1. Au2PtZn [#139]: DFT (PBEsol) K0 173 GPa
2. Mo3Nb4Ni [#47]: DFT (PBEsol) K0 223 GPa
3. Cu6TaVZn4 [#139]: DFT (PBEsol) K0 152 GPa
4. BaGe2Te3 [#164]: PET-OMAD-S (machine-learned potential) K0 41 GPa
5. Cd7S2Se3Te2 [#160]: PET-OMAD-S (machine-learned potential) K0 49 GPa
6. F6He2SrTi [#225]: DFT (PBEsol) K0 54 GPa
7. Pt3Cu2Ge [Cmmm]: DFT (PBEsol) K0 219 GPa
8. CsScSe2 [#160]: PET-OMat-S (machine-learned potential) K0 37 GPa